Calculated properties

Formula; Space group; System; Theory; Result
MgHg2Zn3Te6; No. 25; at 2 GPa; r2SCAN; V/N 30.3 A^3/atom
La3In4Ge2; C2/m; -; r2SCAN; "a-axis lattice constant 12.26 Å; unit-cell parameter b 4.539 Å; lattice constant c 9.156 Å; calculated density 6.756 g/cm3; mean nearest-neighbour distance 2.876 Å; angle between the a and c axes of the conventional cell 99.77 deg"
CdHg3Zn3Te7; R3m; +2.4% biaxial strain in the (0001) plane; Stillinger-Weber (force field); "elastic strain energy 9.467 meV/atom; average in-plane stress (tensile positive) 1.974 GPa"
TaNb6; No. 139; +2.4% biaxial strain in the (001) plane, other dimensions held; r2SCAN; "mean nearest-neighbour distance 2.904 Å; shortest Ta–neighbor distance in the first coordination shell 2.909 Å; distance from Ta to its farthest first-shell neighbor 2.909 Å"